Computed values

a-InGaZnO (In:Ga:Zn = 1:4:1), Ga atom (bonded to 3 O and 1 H; to 4 O without the defect; 1.76 Å from the defect) at an O vacancy holding one H (charge +1; as H on metal; the missing O was bonded to 1 In and 2 Ga; nearest metals Ga at 1.8 Å, Ga at 1.9 Å, In at 2.4 Å, Ga at 3.2 Å and Ga at 3.5 Å) | r2SCAN (remark: such values missed their lab check; a learned potential made the glass) | ⁷¹Ga QCC (C_Q): 23.9 MHz | electric-field-gradient (EFG) asymmetry η: 0.27
amorphous indium-gallium oxide (1:5 In:Ga), Ga atom (neighbours O at 1.82, 1.82, 1.87 and 1.87 Å; nearest metal Ga at 2.88 Å; 3.35 Å from the defect) at interstitial H (charge +1; as a hydroxyl; nearest metals Ga at 2.5 Å, Ga at 2.6 Å, In at 2.7 Å, Ga at 3.2 Å and Ga at 3.4 Å) | HSE06 on r2SCAN geometries (remark: such values missed their lab check; a learned potential made the glass; includes a lasting rearrangement of the glass) | ⁷¹Ga QCC (C_Q): -21.4 MHz | electric-field-gradient (EFG) asymmetry η: 0.72